formula & symmetry & functional & cell volume per atom [Å³ per atom] \\
\hline
Pt$_8$Sc & I4/mmm & r²SCAN & 15.5 \\